DFT results

NaMg2AlS4 (space group I-4) by AFQMC on cohesion (with the RPA's size correction) -> E_coh (AFQMC) 4.02 eV/atom, correlation fraction of the cohesive energy (E_coh^corr/E_coh) 29 %